DFT results

Task: estimate the rev-vdW-DF2 result for the band of the O-H stretch of weakly hydrogen-bonded OH bonded to Si (one mode per cell) at the reacting site after the step O-H* + Mo(NMe2)4 → O-Mo(NMe2)3* + HNMe2 on SiO$_{2}$(101) (α-cristobalite, 4.9 single silanols/nm²) (1.6 nm² per periodic cell) (remark: the product may have lower forms).
Answer: average length of the bonds undergoing the stretching vibration 0.978 angstrom